DFT results

LAK on r2SCAN geometries gives a Zn atom (neighbours O at 1.93, 1.94 and 2.06 Å; nearest metal Zn at 2.86 Å; 1.97 Å from the defect) at an O vacancy (charge +1; the missing O was bonded to 1 Ga and 2 Zn; nearest metals Ga at 1.8 Å, Zn at 2.0 Å, Zn at 2.2 Å, Zn at 3.0 Å and Ga at 3.6 Å) in InGaZnO₄ in a low-density amorphous state at 5.24 g/cm³ (remark: not checked against measurements; a learned potential made the glass; the isotropic part lacks core polarization; this form is never the stable one in HSE06) an isotropic HFCC of ⁶⁷Zn of 121 MHz, a ⁶⁷Zn hyperfine principal value (smallest in magnitude) of 113 MHz, an intermediate-magnitude principal value of the ⁶⁷Zn hyperfine tensor of 116 MHz and a principal ⁶⁷Zn HFCC (largest in magnitude) of 134 MHz.
r2SCAN gives the metal with the most spin at an O vacancy (charge +1) in amorphous indium gallium zinc oxide with an atomic ratio of In:Ga:Zn = 5:1:6 (remark: not checked against measurements; a learned potential made the glass; the isotropic part lacks core polarization; such forms are almost never the stable ones; most sites may ionize in a larger cell) an isotropic ⁶⁷Zn hyperfine coupling (mean over 4 sites where that is Zn) of 192 MHz, an isotropic ⁶⁷Zn hyperfine coupling (lowest of 4 sites where that is Zn) of 145 MHz, an isotropic ⁶⁷Zn hyperfine coupling (highest of 4 sites where that is Zn) of 257 MHz and a scatter (1σ) of the isotropic ⁶⁷Zn hyperfine coupling (over 4 sites where that is Zn) of 52 MHz.